Simulation summary

| compound | system | functional | remark | ¹⁷O quadrupolar coupling constant C_Q [MHz] |
|---|---|---|---|---|
| amorphous Ga-Zn mixed oxide with a molar Ga-to-Zn ratio of 5:1 | O atom (bonded to 1 Ga and 2 Zn; 3.78 Å from the defect) at an O vacancy with one H 2.8 Å away (charge -1; as H on metal; the missing O was bonded to 3 Ga; the metals nearest to the vacant site are Ga at 1.5 Å, Ga at 1.6 Å, Ga at 2.3 Å, Ga at 2.9 Å and Ga at 3.1 Å) | LAK on r2SCAN geometries | such values missed their lab check; a learned potential made the glass; metals trap two of the electrons | 4.64 |
| amorphous In-Ga mixed oxide with a molar In-to-Ga ratio of 2:1 | O atom (bonded to 4 In; 3.03 Å from the defect) at interstitial H (charge -1; as a hydroxyl; nearest metals Ga at 2.4 Å, In at 2.5 Å, In at 2.6 Å, In at 2.6 Å and In at 2.9 Å) | HSE06 on r2SCAN geometries | such values missed their lab check; a learned potential made the glass; it may ionize in a larger cell; metals trap two of the electrons, and in HSE06 such forms are almost never as stable as charge +1 | 1.91 |